Computed values

GFN1-xTB (tight binding) gives ordered AgCl₀.₅I₀.₅ (space group P3m1, no. 156) (+1.5% uniaxial strain along [11-20]) a strain energy of 0.532 meV atom⁻¹ and a uniaxial stress (+ tensile, − compressive) of 0.373 GPa.
DFT (PBEsol) gives ordered Sc₀.₇₅Al₀.₂₅N (space group P2/m, no. 10) (+1.5% biaxial strain in the (100) plane, other dimensions held) a strain energy of 7.429 meV atom⁻¹ and an average in-plane normal stress (+ tensile, − compressive) of 7.554 GPa.
DFT (r2SCAN) gives Pb₅HgSe₆ (space group C2/m, no. 12) (-1.5% biaxial strain in the (001) plane) a strain energy of 2.773 meV atom⁻¹ and an average in-plane normal stress (+ tensile, − compressive) of -1.028 GPa.
r2SCAN+D3(BJ) gives cinnabar-type mercuric oxide (+0.75% biaxial strain in the (10-10) plane) a strain energy of 0.265 meV atom⁻¹ and an average in-plane normal stress (+ tensile, − compressive) of 0.508 GPa.